Simulation summary

crystal; space group; functional; remark; result
K2Zn(SeO4)2·6H2O; P21/c; r²SCAN; -; "gap slope with pressure -26.6 meV/GPa; theoretical gap slope with log volume 0.71 eV; theoretical least direct gap slope with log volume -0.60 eV; hydrostatic bulk modulus 26.8 GPa"
Bi2CoO3(SO4); Pbcm; r²SCAN+U+rVV10; -; "gap slope with pressure 2.0 meV/GPa; theoretical gap slope with log volume -0.14 eV; theoretical least direct gap slope with log volume -0.14 eV; log moment slope with log volume 0.04; hydrostatic bulk modulus 66.3 GPa"
Er3Si3O10F; P21/c; r²SCAN; 4f levels left out; "gap slope with pressure 36.2 meV/GPa; theoretical gap slope with log volume -5.02 eV; theoretical least direct gap slope with log volume -5.01 eV; hydrostatic bulk modulus 139 GPa"
Sr2Cu(OH)6 (strontium hexahydroxocuprate(II)); P21/c; r²SCAN; -; "gap slope with pressure -0.2 meV/GPa; theoretical gap slope with log volume 0.01 eV; theoretical least direct gap slope with log volume 0.06 eV; log moment slope with log volume 0.07; hydrostatic bulk modulus 62.8 GPa"
C9H11FN2O3; P-1; r²SCAN+rVV10; -; "gap slope with pressure -57.0 meV/GPa; theoretical gap slope with log volume 0.72 eV; theoretical least direct gap slope with log volume 0.75 eV; hydrostatic bulk modulus 12.7 GPa"
TiCrFeGa; F-43m; r²SCAN; -; "gap slope with pressure -19.6 meV/GPa; theoretical gap slope with log volume 2.81 eV; theoretical least direct gap slope with log volume 3.03 eV; log moment slope with log volume 1.16; hydrostatic bulk modulus 143 GPa"
Ba6SeS5; C2/m; r²SCAN+rVV10; -; "gap slope with pressure -34.2 meV/GPa; theoretical gap slope with log volume 1.56 eV; theoretical least direct gap slope with log volume 2.13 eV; hydrostatic bulk modulus 45.5 GPa"
Ga4B6O15; R3; r²SCAN; -; "gap slope with pressure 74.2 meV/GPa; theoretical gap slope with log volume -6.49 eV; hydrostatic bulk modulus 87.5 GPa"
K2NiF4-type barium orthoplumbate; -; r²SCAN; -; "gap slope with pressure 29.8 meV/GPa; theoretical gap slope with log volume -2.88 eV; theoretical least direct gap slope with log volume -5.29 eV; hydrostatic bulk modulus 96.7 GPa"
C8H6N2O2; P-1; r²SCAN+rVV10; -; "gap slope with pressure -113 meV/GPa; theoretical gap slope with log volume 1.52 eV; theoretical least direct gap slope with log volume 1.57 eV; hydrostatic bulk modulus 13.4 GPa"
SnZrGe2O7; C2; r²SCAN; -; "gap slope with pressure -5.9 meV/GPa; theoretical gap slope with log volume 0.50 eV; theoretical least direct gap slope with log volume -0.60 eV; hydrostatic bulk modulus 84.5 GPa"
VGaF6; R-3; r²SCAN+U; -; "gap slope with pressure 7.4 meV/GPa; theoretical gap slope with log volume -0.23 eV; theoretical least direct gap slope with log volume 0.12 eV; log moment slope with log volume -0.01; hydrostatic bulk modulus 31.4 GPa"
MnScInSe3; Cmcm; r²SCAN+rVV10; -; "gap slope with pressure -186 meV/GPa; theoretical gap slope with log volume 5.46 eV; log moment slope with log volume 0.03; hydrostatic bulk modulus 29.3 GPa"
SmBi2O4I; P4/mmm; r²SCAN; 4f levels left out; "gap slope with pressure 99.0 meV/GPa; theoretical gap slope with log volume -6.33 eV; theoretical least direct gap slope with log volume -6.98 eV; hydrostatic bulk modulus 63.9 GPa"
Zn3MgO4; Cm; r²SCAN; -; "gap slope with pressure 15.0 meV/GPa; theoretical gap slope with log volume -2.15 eV; theoretical least direct gap slope with log volume -2.15 eV; hydrostatic bulk modulus 143 GPa"
Mn5LaSr4O15; C2/m; r²SCAN+U; -; "gap slope with pressure -20.5 meV/GPa; theoretical gap slope with log volume 3.73 eV; log moment slope with log volume 0.46; hydrostatic bulk modulus 181 GPa"